Simulation summary

MnFe3Si4 (R3, no. 146)
functional: DFT-r2SCAN
site magnetic moment (max.): 2.23 μ_B
spontaneous magnetization: 0.676 T
absolute DOS spin polarization at EF: 80 %
energetic preference for ferromagnetism over the lowest-lying alternative ordering: 12 meV per magnetic atom